1. titanium silicide TiSi2 (Fddd), C54, lattice parameters b < a < c, under purely uniaxial tensile stress in the [011] direction: DFT (r2SCAN) minimum eigenvalue of the acoustic tensor at 10% tensile strain 36.7 GPa
2. isolated Au atom on a suspended pristine 1T-PtS2 monolayer: rev-vdW-DF2 on r2SCAN+rVV10 geometries (remark: not checked against measurements) cross-layer diffusion barrier starting at the landing site 2.41 eV
3. OH-terminated amorphous TiO2 (4.1 OH nm⁻²), MoO2Cl2 adsorbed on a full inhibitor layer of trimethoxy(propyl)silane (bound by Si(nPr)(OMe)3 + H* → SiC5H13O2* + CH4O; 2.0 per nm²), less one molecule per cell,, 1.46 nm² surface unit cell: optB88-vdW//r2SCAN+rVV10 (remark: not checked against measurements; one patch of a glass that a learned potential made) molecular ΔE_ads (negative for binding) -1.21 eV
4. B outdiffusion at Mo(321) (stepped surface), B_sub → B_ads at 1.8 atoms nm⁻², minimum-energy sites, subsurface site taken within the first 2.15 Å: RPBE + harmonic transition-state theory on rescaled rev-vdW-DF2 geometries and vibrations (remark: not checked against measurements) log10 k (k in s⁻¹) at 200 °C 2.3, log10 k (k in s⁻¹) at 300 °C 4.2, log10 k (k in s⁻¹) at 400 °C 5.6
5. zinc indium gallium oxide ZnInGaO4 (R3m), boron incorporated on the gallium sublattice: DFT (r2SCAN) N_unpaired (q = +2) 0.0, N_unpaired (q = +1) 1, N_unpaired (q = 0) 0.0
6. *RuO3(OH) → *RuO4 + *H over Ru(0001): optB88-vdW//rev-vdW-DF2 (remark: this method puts whole depositions too far uphill) reaction energy for separately adsorbed reactants and products 0.12 eV
7. electron-impact dissociative attachment of GeF(NH2)2 gas forming Ge(NH2)2 and F⁻: CCSD(T)//ωB97X-D3(BJ) (remark: not checked against measurements) thermodynamic threshold (T = 0 K) -0.08 eV
8. the reaction N2* → 2 N* on Si-terminated hexagonal MoSi2(10-11): r2SCAN+rVV10//rev-vdW-DF2 (remark: the same calculation in rev-vdW-DF2 missed its lab check) ETS relative to the gas-phase reactant 0.53 eV
9. hydroxylated (-111) face of monoclinic-phase HfO2 bearing 2.3 terminal and 2.3 bridging OH groups per square nanometer, Hf atom (in C3H9HfO3; bonded to 3 O, and to 2 O of the surface) of the adsorbed product of the step O-H* + Hf(OMe)4 → O-Hf(OMe)3* + MeOH, surface coverage 0.76 nm⁻²: HSE06 ΔSCF on r2SCAN+rVV10 geometries (remark: not checked against measurements; the product may have lower forms; less sure for a transition metal in a compound) core-level Hf 4f7/2 binding-energy shift (relative to Hf bonded to 4 O in gaseous Hf(OMe)4) -0.23 eV
10. hydroxylated α-Al2O3(0001), with 15.3 bridging OH per nm², Cl atom (in Cl2HHfO; bonded to Hf; accepting an H bond from O; Cl-Hf 2.46 Å) of the adsorbed product of the step O-HfCl3* + H2O → O-HfCl2(OH)* + HCl (earlier: HfCl4 binds at O-H and loses Cl as HCl), coverage 0.73 per nm²: HSE06 ΔSCF on r2SCAN+rVV10 geometries (remark: its lab check passed, but had no case like this; the product may have lower forms) chlorine 2p3/2 ionisation energy referred to the adsorbate-free surface's vacuum level after calibration against a single measured line 202.55 eV
11. (2×1)-reconstructed Ge(100) surface with each dimer atom capped by a single H, ordered monolayer of the alkene C8H8 (Ge-H* + R-CH=CH2 → Ge-CH2CH2R*, R = phenyl), grafting density 3.13 molecules/nm², 2 per simulation cell: BEEF-vdW on rev-vdW-DF2 geometries (remark: this kind of calculation missed its lab check; such changes were mostly too negative) work function shift ΔΦ on coating (vacuum-level step, excluding band bending) -0.52 eV
12. the aqueous cleavage of the B-N bond of B(OH)2-NHB(NH2)2 (a cluster model of boron nitride) by HF with H3O⁺, 3 further explicit waters, etchant at 1 mol/L, its parts already together, associative path: ωB97M-V/C-PCM//B3LYP-D4 (remark: this method missed its lab check) complexation free energy at 25 °C (reactant complex minus separated reactants) -31.3 kJ/mol, Gibbs free energy of the first transition state (B-F bond formation and H transfer) relative to the separated reactants at 25 °C 17.2 kJ/mol, G(first intermediate, adduct) − G(separated reactants) at 25 °C -13.5 kJ/mol, Gibbs free energy of the second transition state (H transfer) relative to the separated reactants at 25 °C 7.6 kJ/mol, ΔG(separated reactants → adduct Int2) at 25 °C -31.7 kJ/mol, Gibbs free energy change from the isolated reactants to transition state 3 (boron–nitrogen bond scission) at 25 °C -32.5 kJ/mol